Calculated properties

compound & space group & method & net spin moment (with spin-orbit coupling) [μB per formula unit] \\
\hline
In3 Ir1 Pd1 Ti3 & P$\bar{6}$ & r²SCAN & 0.07 \\
V15Au & Pmmm & r²SCAN & 0.13 \\
Al2 Ir3 La5 & I2$_{1}$3 & r²SCAN & 0.76 \\
AcCm$_{3}$N$_{4}$ & Amm2 & r²SCAN & 20.46 \\